DFT (r2SCAN) gives an interstitial He atom in B₃Ru₇ (P6₃mc, hexagonal) a binding energy of an extra helium atom to the host lattice of -4.32 eV, an excess volume of the cell with one added He atom over the pristine cell of 8.5 Å3 and a M_tot(host cell + one He atom) − M_tot(host cell) of 0.00 Bohr magnetons.
DFT (r2SCAN) predicts that BeIn₂N₄Si (112) (I4̄2m, tetragonal) (remark: may be polar) has a γ_surf of 1.84 J m-2.
a search for hops corrected in HSE06 (with a learned potential, which alone relaxed some or all structures) gives C₃N₆Tb₂ (R3̄c, rhombohedral) (ion: Cu, by: interstitial, directions: 1) a copper interstitial migration energy along the most favorable pathway (HSE06) of 0.758 eV.
r2SCAN+rVV10 gives F₆SbTe₂ (111) (P1̄, triclinic) an ionization energy of 7.53 eV.